Simulation summary

orthorhombic Li3ClI2(100) in Imm2, orthorhombic, 8.6 Å thick by DFT-HSE06 -> EA 1.71 eV
monoclinic Hf4SSe6Te in Cm, monoclinic, free-standing 2D crystal, layer count 2 by r2SCAN+D3(BJ) -> EA 4.93 eV
orthorhombic P4N6O(010) in Pnnm, orthorhombic, 10.3 Å thick by AM05 -> EA 4.04 eV
double perovskite Ca2CoTeO6(010), 11.2 Å thick by r2SCAN+rVV10 -> EA 4.71 eV
trigonal NaLi2LaP2(11-20) in P-3m1, trigonal, 10.7 Å thick by DFT-HSE06 -> EA 2.55 eV
hexagonal YAuSi(11-20) in P63mc, hexagonal, 4.3 Å thick by DFT-PBEsol -> EA 4.04 eV
orthorhombic Sr2Zn3O5(010) in Immm, orthorhombic, 8.4 Å thick by DFT-PBEsol -> EA 2.94 eV
NaLiSeO4 in I-4, (100) surface, 13.2 Å film by TASK -> EA 1.85 eV
H3OBr, free-standing 2D crystal by DFT-HSE06 (remark: doubtful) -> EA 2.12 eV
scheelite-type calcium molybdenum oxide(001), 11.3 Å thick by DFT-PBEsol -> EA 4.12 eV
monoclinic Cd2P3I(010) in C2/c, monoclinic, 13.9 Å thick by DFT-HSE06 -> EA 3.98 eV
monoclinic In3Al2PSb4(010) in Cm, monoclinic, 6.6 Å thick by DFT (LDA) -> EA 4.67 eV
HfZr4Se10 in C2/m, sheet, 2 layers by r2SCAN+D3(BJ)-ATM -> EA 5.16 eV
trigonal GaSiO3(11-20) in P-31m, trigonal, 7.0 Å thick by TASK -> EA 2.74 eV
Rb2CuTaSe4 in Fddd, (010) surface, 13.8 Å film by optB88-vdW -> EA 3.01 eV
orthorhombic CsAc2F7(100) in Cmmm, orthorhombic, 15.5 Å thick by HISS+SOC -> EA 1.22 eV